Computed values

formula & symmetry & theory & result \\
\hline
monoclinic La6SnS5 & C2/m, no. 12 & r2SCAN+rVV10 & mean Bader effective charge QB of La 1.58 e; mean Bader effective charge QB of Sn -1.77 e; mean Bader effective charge QB of S -1.54 e \\
(NH4)2CO3·H2O & Pnma & r2SCAN+rVV10 & electron effective mass for density of states calculations 0.63 m_0; effective density of states in the conduction band at 300 K 1.2e+19 cm^-3; energy difference between the first and second conduction bands 0.85 eV; mh* 21 m_0; hole DOS mass mdh 21 m_0; Nv at 300 K 2.3e+21 cm^-3 \\
monoclinic NaZrBr4 & P2/m, no. 10 & r2SCAN+rVV10 shifted to the HSE06 gap & calculated absorption onset relative to the band gap 0.30 eV; optical absorption edge at 10 μm⁻¹ (direct transitions only) 2.37 eV; α_direct at λ = 589 nm 1.5 per μm; photovoltaic efficiency limit of a 0.5 μm film from direct optical transitions 18.4 % \\
K2LiZn3F12 & R-3m & hybrid DFT (HSE06) & calculated energy gap for one spin direction 8.19 eV \\